Computed values

DFT-HSE06 gives F on O's site next to F on O's site in cubic Y2O3 [Ia-3] (charge -1, spin 1/2, about C1 symmetry, nucleus: Y with 4 O at 2.19 to 2.34 Å and 1 F at 2.34 Å, with the most spin) (remark: hardly checked against measurements for such a metal; the orbital term is left out, and may be large; the isotropic part lacks core polarization) an isotropic hyperfine constant a of yttrium-89 of -53.0 MHz and an axial component b of the ⁸⁹Y hyperfine tensor (where A∥ = a + 2b) of -2.81 MHz.